DFT results

At the DD-r2SCAN level, Ge in an interstitial position (Ge_{i}) in Si (M_tot = 0 μ_B at q = +2, M_tot = 1 μ_B at q = +1) (remark: one charge is never the lowest (negative U)) shows a ΔQ (+2/+1) of 3.52 amu^½ Å and a peak atomic displacement for the +2/+1 charge-state pair of 0.38 angstrom.

According to r2SCAN, Hf on Al's site in alpha-Al2O3 [R-3c] (net spin 1 μB at charge 0 and 0 μB at charge -1) has a ΔQ (0/-1) of 5.01 amu^½ Å and a peak atomic displacement for the 0/-1 charge-state pair of 0.87 angstrom.

According to HSE06, a near-interface As vacancy at Al2O3 on cation-terminated In0.5Ga0.5As(001) (interface 2: lower cation-terminated In0.5Ga0.5As(001) against Al2O3, depth in In0.5Ga0.5As: 7.9 Å, nearest neighbors of site: 2 Ga + 2 In) (remark: one site in one model; one charge is only metastable; the defect moves or rebonds away from this site; not converged with the cell's size; this method missed its lab check; includes rebonding) has a ΔQ (-1/-3) of 12.7 amu^½ Å.

According to HISS, Pt on Ge's site in diamond-cubic Ge [Fd-3m] (net spin 0 μB at charge 0 and 1 μB at charge -1) (remark: the spin is unsure) has a ΔQ (0/-1) of 5.57 amu^½ Å and a peak atomic displacement for the 0/-1 charge-state pair of 0.21 angstrom.

According to r2SCAN, Cu on Hf's site in monoclinic HfO2 [P21/c] (net spin 1 μB at charge 0 and 2 μB at charge -1, in a metastable form at charge 0) (remark: the same atoms are lower as another defect; may be a broken-symmetry spin state; the spin is unsure) has a ΔQ (0/-1) of 2.18 amu^½ Å and a peak atomic displacement for the 0/-1 charge-state pair of 0.11 angstrom.

According to DD-r2SCAN, a P-on-Ga substitution (P_{Ga}) in GaAs (M_tot = 0 μ_B at q = +2, M_tot = 1 μ_B at q = +1) has a ΔQ (+2/+1) of 2.16 amu^½ Å and a peak atomic displacement for the +2/+1 charge-state pair of 0.10 angstrom.

At the DD-r2SCAN level, a N-on-Ga antisite (N_{Ga}) in GaN (M_tot = 1 μ_B at q = +1, M_tot = 0 μ_B at q = 0) shows a ΔQ (+1/0) of 2.06 amu^½ Å and a peak atomic displacement for the +1/0 charge-state pair of 0.32 angstrom.

According to HISS, a Cu-on-Hf substitution (Cu_{Hf}) in ordered Hf0.5Zr0.5O2 [Pc] (M_tot = 3 μ_B at q = 0, M_tot = 2 μ_B at q = -1) (remark: the same atoms are lower as another defect; the spin is unsure) has a ΔQ (0/-1) of 3.50 amu^½ Å and a peak atomic displacement for the 0/-1 charge-state pair of 0.24 angstrom.

At the DD-r2SCAN level, an Ag-on-Ga substitution (Ag_{Ga}) in ZnGaInO4 [P2/m] (cation-ordered cell, M = 0 μB at charge 0, M = 1 μB at charge -1) shows a ΔQ (0/-1) of 1.85 amu^½ Å and a peak atomic displacement for the 0/-1 charge-state pair of 0.15 angstrom.

According to HSE06, GeO2/Ge(001) interface with a nearby oxygen vacancy (d = 4.9 Å from interface 2 into a-GeO2, local coordination 2 × Ge) (remark: one site in one model; a metastable level; this method missed its lab check; includes rebonding) has a ΔQ (-1/-2) of 16.8 amu^½ Å.

According to r2SCAN, N in an interstitial position (N_{i}) in quartz (SiO2) [P3_221] (M_tot = 0 μ_B at q = +1, M_tot = 1 μ_B at q = 0) has a ΔQ (+1/0) of 1.84 amu^½ Å and a peak atomic displacement for the +1/0 charge-state pair of 0.16 angstrom.

At the HSE06 level, an O vacancy near the interface of HfO2 on SiO2 on Si(001) (2.1 Å into the amorphous SiO2 from interface 2, the first interface of SiO2 with HfO2, at a site bonded to 2 Si) (remark: one site in one model; one charge is only metastable; includes a wider rearrangement of the stack; this method missed its lab check; includes rebonding) shows a ΔQ (+2/0) of 27.3 amu^½ Å.

According to DD-r2SCAN, the complex formed by a C vacancy and a Cl-on-C substitution (V_{C}–Cl_{C}) in 4H-SiC (C(k) and C(k) sites, total magnetization 0 μ_B (q = +3) and 1 μ_B (q = +2), metastable structure at q = +3) has a ΔQ (+3/+2) of 1.82 amu^½ Å and a peak atomic displacement for the +3/+2 charge-state pair of 0.25 angstrom.

At the HISS level, an Ir-on-Ga substitution (Ir_{Ga}) in CuAu-I ordered In0.5Ga0.5As (M_tot = 0 μ_B at q = +2, M_tot = 1 μ_B at q = +1) shows a ΔQ (+2/+1) of 2.99 amu^½ Å and a peak atomic displacement for the +2/+1 charge-state pair of 0.12 angstrom.

At the r2SCAN level, an Al-on-Si substitution (Al_{Si}) in beta-Si3N4 [P6_3/m] (M_tot = 1 μ_B at q = 0, M_tot = 0 μ_B at q = -1) shows a ΔQ (0/-1) of 0.62 amu^½ Å and a peak atomic displacement for the 0/-1 charge-state pair of 0.06 angstrom.

According to HSE06, an extra carbon atom in an interstitial position near the SiO2/SiC(11-20) boundary (4H polytype) (0.9 Å into the amorphous SiO2 from interface 1, bonded to 1 C + 1 O at charge +2, bonded to 1 O at charge -2) (remark: one site in one model; one charge is only metastable; includes a wider rearrangement of the stack; the defect moves or rebonds away from this site; not converged with the cell's size; its depth differs with its charge; this method missed its lab check; includes rebonding) has a ΔQ (0/-1) of 7.3 amu^½ Å.